Calculated properties

r2SCAN+D4 run on C₁₂H₆N₂O₂S [#14] (remark: doubtful: the result may have an error that comes from the set-up or the analysis) finished: hole mass (harmonic mean over directions) = 3.271 m_e
HSE06 hybrid DFT run on Mg₃MoN₄ (magnesium molybdenum nitride) [#31], under biaxial strain of +1.5% in the (010) plane (remark: doubtful) finished: hole mass (harmonic mean over directions) = 1.581 m_e
rev-vdW-DF2 run on SnC₂O₄ [#15], under biaxial strain of -1.5% in the (001) plane (remark: doubtful) finished: hole mass (harmonic mean over directions) = 1.348 m_e
HSE06 hybrid DFT run on KAlSTe [#24] (remark: doubtful) finished: hole mass (harmonic mean over directions) = 0.703 m_e
r2SCAN meta-GGA run on AgSeO2F [P21/m] (remark: doubtful) finished: hole mass (harmonic mean over directions) = 4.409 m_e
r2SCAN meta-GGA run on MgTiO₃ perovskite [#62] finished: hole mass (harmonic mean over directions) = 0.748 m_e, median energy of the optical transitions = 6.104 eV
HLE17 run on B3 BeTe, +1.6% (111) biaxial strain, out-of-plane dimension fixed finished: hole mass (harmonic mean over directions) = 0.366 m_e
HSE06 hybrid DFT run on HgCoC₄N₄Se₄ [#82] finished: hole mass (harmonic mean over directions) = 4.126 m_e, largest spin moment on one atom = 2.603 μB
GGA-PBEsol run on Rb2AuCuTe2 [C2/m] finished: hole mass (harmonic mean over directions) = 0.336 m_e, shear modulus (Hill average) = 3.88 GPa, Young's modulus (Hill average) = 10.63 GPa, Poisson's ratio (Hill average) = 0.369, longitudinal speed of sound in a polycrystal = 1.934 km/s
GGA-PBEsol run on Mg₂CdZn₂Se₅ (magnesium cadmium zinc selenide) [#119] finished: hole mass (harmonic mean over directions) = 0.345 m_e
revTPSS run on TiSiO₄ [#88], uniaxial [110] strain of +1.5% (remark: doubtful) finished: hole mass (harmonic mean over directions) = 1.417 m_e
SOGGA run on Ba₂Ca₂PBiS [#107] (remark: doubtful: the gap is so narrow that the bands may be inverted) finished: hole mass (harmonic mean over directions) = 0.173 m_e
GGA-PBEsol run on KAlHf2O6 [Amm2] finished: hole mass (harmonic mean over directions) = 1.859 m_e
GGA-PBEsol run on ZnSe (zinc selenide) [#136], under biaxial strain of +1.5% in the (100) plane finished: hole mass (harmonic mean over directions) = 0.298 m_e, energy relative to the unstrained cell = 2.164 meV/atom, mean in-plane stress, positive in tension = 1.108 GPa [lab value: unstrained ZnSe (F-43m): hole mass 0.6 m_e (density-of-states)]
r2SCAN meta-GGA run on K₂ZrF₆ (potassium zirconium fluoride) [#189] (remark: doubtful) finished: hole mass (harmonic mean over directions) = 7.630 m_e
DFT-LDA run on Rh2O3(II)-type In₂O₃, +2.4% shear deformation between [001] and [010] (remark: doubtful) finished: hole mass (harmonic mean over directions) = 2.016 m_e